{"formula": "non-crystalline (Al2O3)0.28(SiO2)0.478(Y2O3)0.104(TiO2)0.138", "xc": "a learned potential", "volumetric mass density [g cm⁻³]": 3.072, "number density of atoms [atoms/nm³]": 75.98, "mean cation co-ordination number": 4.637}
{"formula": "amorphous Ge21Te50Se29", "xc": "r²SCAN+rVV10", "remark": "a learned potential made the glass", "volumetric mass density [g cm⁻³]": 4.989, "modulus of elasticity in tension [GPa]": 16.7, "mean coordination number": 2.48, "average distance between bonded atoms [Å]": 2.571, "per-atom formation energy [eV per atom]": -0.0280}
{"formula": "non-crystalline Al0.55Si0.45O1.05N0.45", "xc": "r²SCAN+rVV10", "remark": "a learned potential made the glass", "volumetric mass density [g cm⁻³]": 2.929, "modulus of elasticity in tension [GPa]": 161, "mean number of nearest neighbours around a cation": 4.22, "average distance between bonded atoms [Å]": 1.766, "per-atom formation energy [eV per atom]": -2.47}
{"formula": "non-crystalline Ge50P15S35", "xc": "r²SCAN with HSE06's shift", "remark": "a learned potential made the glass; this method failed a lab check: Tauc gap, between like materials", "calculated optical gap E_opt from Tauc extrapolation [eV]": 0.532}
{"formula": "non-crystalline Si23C46N31 (at.%, mass density 3.236 g cm⁻³)", "xc": "r²SCAN+rVV10", "remark": "a learned potential made the glass", "modulus of elasticity in tension [GPa]": 369, "mean coordination number": 3.45, "average distance between bonded atoms [Å]": 1.621, "per-atom formation energy [eV per atom]": -0.137, "pressure (p) [GPa]": 17}
{"formula": "non-crystalline Ga25Ge15Se60", "xc": "r²SCAN+rVV10", "remark": "a learned potential made the glass", "volumetric mass density [g cm⁻³]": 4.626, "modulus of elasticity in tension [GPa]": 30.8, "mean coordination number": 3.02, "average distance between bonded atoms [Å]": 2.439, "per-atom formation energy [eV per atom]": -0.450}
{"formula": "non-crystalline Ge10Si15Te40Se35", "xc": "r²SCAN with HSE06's shift", "remark": "a learned potential made the glass", "n (λ = 1550 nm)": 3.049}
{"formula": "non-crystalline Ge13Te37Se50", "xc": "r²SCAN+rVV10", "remark": "a learned potential made the glass", "volumetric mass density [g cm⁻³]": 4.882, "modulus of elasticity in tension [GPa]": 16.0, "mean coordination number": 2.35, "average distance between bonded atoms [Å]": 2.533, "per-atom formation energy [eV per atom]": -0.0151}
{"formula": "non-crystalline (Al2O3)0.533(Y2O3)0.336(SiO2)0.131", "xc": "DFT (r2SCAN)", "remark": "a learned potential made the glass", "ΔE_form [eV per atom]": -3.371}
{"formula": "non-crystalline Si0.77Al0.18B0.05O1.348N0.358", "xc": "DFT (r2SCAN)", "remark": "a learned potential made the glass", "static dielectric constant": 5.17}
{"formula": "amorphous Si50B45Li5 oxide", "xc": "DFT (r2SCAN)", "remark": "a learned potential made the glass", "static dielectric constant": 3.84}
{"formula": "amorphous Si6Se72Te22", "xc": "r²SCAN with HSE06's shift", "remark": "a learned potential made the glass", "n (λ = 1550 nm)": 3.017}
{"formula": "non-crystalline (Ta2O5)0.504(Bi2O3)0.235(ZrO2)0.261", "xc": "r²SCAN+rVV10", "remark": "a learned potential made the glass", "volumetric mass density [g cm⁻³]": 7.442, "modulus of elasticity in tension [GPa]": 75.4, "mean number of nearest neighbours around a cation": 5.69, "average distance between bonded atoms [Å]": 2.078, "per-atom formation energy [eV per atom]": -2.76}
{"formula": "amorphous Ge9Se91", "xc": "r²SCAN with HSE06's shift", "remark": "a learned potential made the glass", "n (λ = 1550 nm)": 2.562}
{"formula": "non-crystalline Ge15As35Sb20Te30", "xc": "r²SCAN with HSE06's shift", "remark": "a learned potential made the glass; this method failed a lab check: Tauc gap, between like materials", "calculated optical gap E_opt from Tauc extrapolation [eV]": 0.633}
{"formula": "amorphous Ga39Ta33Hf28 oxide", "xc": "r²SCAN+rVV10", "remark": "a learned potential made the glass", "volumetric mass density [g cm⁻³]": 7.283, "modulus of elasticity in tension [GPa]": 109, "mean number of nearest neighbours around a cation": 5.46, "average distance between bonded atoms [Å]": 1.987, "per-atom formation energy [eV per atom]": -2.87}